Calculated properties

tetragonal Ba$_2$Mg$_3$In$_5$(100) in P$\bar{4}$m2, BaMgIn$_3$ termination above BaMg$_2$In$_2$ and, on the other side, BaMg$_2$In$_2$ termination above BaMgIn$_3$ by DFT (r2SCAN) -> average surface formation energy 0.76 J/m², mean direction-averaged surface stress (tensile positive) 0.4 N/m
CaLaPtCu in Amm2, (100) surface, ending in LaCu over CaPt and, on the other side, ending in CaPt over LaCu by DFT (r2SCAN) -> average surface formation energy 0.96 J/m², mean direction-averaged surface stress (tensile positive) 1.0 N/m
orthorhombic ScFe$_4$Si$_2$(110) in Pnnm, Fe termination above Fe and FeSi and, on the other side, Si termination above 2 Sc by DFT (r2SCAN) -> average surface formation energy 2.12 J/m², mean direction-averaged surface stress (tensile positive) 1.0 N/m
orthorhombic Ti$_6$Ge$_5$(010) in Ibam, Ge termination above Ti and, on the other side, Ti termination above Ge by DFT (r2SCAN) -> average surface formation energy 1.63 J/m², mean direction-averaged surface stress (tensile positive) 1.9 N/m
orthorhombic ordered Mg$_{0.5}$Zn$_{0.5}$O(110) in Pna2$_1$, ZnO termination above ZnO and, on the other side, ZnO termination above MgO by DFT (r2SCAN) -> average surface formation energy 1.31 J/m², occupied surface-state energy relative to the VBM 0.33 eV, mean direction-averaged surface stress (tensile positive) -0.8 N/m
orthorhombic La$_5$Ti$_5$O$_{17}$(110) in Pnnm, O termination above O (out of Ti$_2$O$_4$), La, half a layer of O, half a layer of O and Ti and, on the other side, half a layer of O termination above half a layer of O, Ti$_2$O$_3$ (out of Ti$_2$O$_4$), O, 2 La and Ti$_2$O$_4$ by DFT (r2SCAN) -> average surface formation energy 1.32 J/m², mean direction-averaged surface stress (tensile positive) 1.6 N/m
rhombohedral La$_8$Bi$_4$SbTe$_3$(0001) in R$\bar{3}$m, half a layer of La termination above 4 Bi and, on the other side, half a layer of La termination above SbTe$_3$ by r2SCAN+rVV10 -> average surface formation energy 1.30 J/m², mean direction-averaged surface stress (tensile positive) 0.0 N/m
tetragonal LaPtGa$_2$Ge(112) in I4mm, Pt termination above LaGa$_2$ and, on the other side, Ge termination above LaGa$_2$ by DFT (r2SCAN) -> average surface formation energy 1.09 J/m², mean direction-averaged surface stress (tensile positive) 1.5 N/m
PuNi5 in P6/mmm, (10-10) surface, ending in Ni over 2 Ni and, on the other side, ending in PuNi over Ni by DFT (r2SCAN) -> average surface formation energy 2.04 J/m², mean direction-averaged surface stress (tensile positive) 1.1 N/m
monoclinic LaYb$_3$S$_6$(001) in P2$_1$/m, S termination above Yb and S and, on the other side, S termination above Yb by r2SCAN+rVV10 -> average surface formation energy 0.95 J/m², mean direction-averaged surface stress (tensile positive) 0.0 N/m
Ti2InN in P63/mmc, (0001) surface, ending in Ti over N and, on the other side, ending in In over Ti by DFT (r2SCAN) -> average surface formation energy 1.92 J/m², mean direction-averaged surface stress (tensile positive) 2.2 N/m
hexagonal Zr$_5$GeSb$_3$(0001) in P6$_3$/mcm, Zr$_2$Ge termination above Zr$_3$Sb$_3$ and, on the other side, Zr$_3$Sb$_3$ termination above Zr$_2$Ge by DFT (r2SCAN) -> average surface formation energy 1.45 J/m², mean direction-averaged surface stress (tensile positive) 1.6 N/m
Mn3Co3Ga2 in Pmmm, (001) surface, ending in MnCo over MnGa and, on the other side, ending in MnGa over 2 Co by DFT (r2SCAN) -> average surface formation energy 1.76 J/m², mean direction-averaged surface stress (tensile positive) 1.8 N/m
LiNbO3-type ZnTiO3 in R3c, (01-15) surface, ending in O over Zn and, on the other side, ending in O over TiO by DFT (r2SCAN) -> average surface formation energy 1.20 J/m², mean direction-averaged surface stress (tensile positive) 0.4 N/m
tetragonal LaMn$_4$Al$_8$(100) in I4/mmm, Al termination above Al and 4 Mn and, on the other side, LaAl$_4$ termination above Al by DFT (r2SCAN) -> average surface formation energy 1.41 J/m², mean direction-averaged surface stress (tensile positive) 0.4 N/m
orthorhombic SrIn(131) in Fdd2, 2 Sr termination above In and, on the other side, Sr termination above Sr and In by DFT (r2SCAN) -> average surface formation energy 0.65 J/m², mean direction-averaged surface stress (tensile positive) 0.2 N/m
tetragonal Zr$_8$Si(110) in I4/mmm, Zr$_2$Si termination above Zr and, on the other side, Zr termination above 2 Zr by DFT (r2SCAN) -> average surface formation energy 1.55 J/m², mean direction-averaged surface stress (tensile positive) 2.4 N/m
SrAu2Al3 in C2/m, (001) surface, ending in half a plane of Sr over Al and, on the other side, ending in half a plane of Sr over Au by DFT (r2SCAN) -> average surface formation energy 1.05 J/m², mean direction-averaged surface stress (tensile positive) 0.5 N/m
monoclinic Sc$_4$ZrO(001) in C2/c, Zr termination above Sc and, on the other side, Sc termination above Sc and O by DFT (r2SCAN) -> average surface formation energy 1.54 J/m², mean direction-averaged surface stress (tensile positive) 1.0 N/m
orthorhombic Sc$_4$C$_5$(010) in Pbam, C termination above Sc, C and C and, on the other side, Sc termination above C and Sc by DFT (r2SCAN) -> average surface formation energy 2.00 J/m², mean direction-averaged surface stress (tensile positive) 0.6 N/m
monoclinic Sr$_2$Ni(PO$_4$)$_2$(100) in P2$_1$/c, SrO termination above O and, on the other side, O termination above Sr by r2SCAN+U -> average surface formation energy 0.80 J/m², occupied surface-state energy relative to the VBM 0.24 eV, energy separation of unfilled surface states below the conduction-band bottom 0.52 eV, mean direction-averaged surface stress (tensile positive) -0.2 N/m
cubic LaCr$_2$Al$_{20}$(100) in Fd$\bar{3}$m, half a layer of Al termination above Al and, on the other side, half a layer of Al termination above 2 Al by DFT (r2SCAN) -> average surface formation energy 1.12 J/m², mean direction-averaged surface stress (tensile positive) 1.1 N/m
monoclinic Hf$_2$TiPd$_4$As$_4$(001) in Pm, Hf termination above As, Pd, Pd, As, Hf and Ti and, on the other side, As termination above Pd, Pd, As and Ti by DFT (r2SCAN) -> average surface formation energy 1.47 J/m², mean direction-averaged surface stress (tensile positive) 1.3 N/m
orthorhombic BiIn$_2$S$_4$(011) in Imma, Bi termination above In and, on the other side, In termination above 2 S by r2SCAN+rVV10 -> average surface formation energy 0.30 J/m², mean direction-averaged surface stress (tensile positive) 0.8 N/m